DFT results

- Na4ZnO3 [Cc]: r2SCAN modulus of rigidity 21 GPa, E-modulus 55 GPa
- cubic CuBeSi [F-43m]: r2SCAN modulus of rigidity 36 GPa, E-modulus 97 GPa
- cubic ScTi₃C₃ [Pm-3m]: r2SCAN modulus of rigidity 134 GPa, E-modulus 328 GPa
- monoclinic Li₂MgNb₄O₈ [P2/m]: r2SCAN modulus of rigidity 95 GPa, E-modulus 240 GPa